Task: estimate the HSE06 (partly with r2SCAN force constants) + T-matrix and Boltzmann transport result for the point defect Cr_Si in 3C-SiC (neutral, 2 unpaired electrons, 1e20 defects/cm³, 300 K, relaxation-time approximation) (remark: the same calculation in r2SCAN missed its lab check; leaves out scattering by the defect's spin or reorientation; may not be converged in the phonon mesh; from a small supercell, whose images affect the defect strongly).
Answer: phonon frequency (below which 50% of the heat is carried) 3.3 THz and phonon mean free path (below which 50% of the heat is carried) 1100 nm